Simulation summary

Compound, Symmetry, Case, Theory, Bromine Bader net charge at a total defect charge of +5 [e], Bromine Bader net charge at a total defect charge of +3 [e], Bromine Bader net charge at a total defect charge of +1 [e]
WO3, P21/c, "Br on O's site, on the 4e site with 2 W neighbours at a mean 1.97 Å", DFT (r2SCAN), 1.25, 0.41, -0.41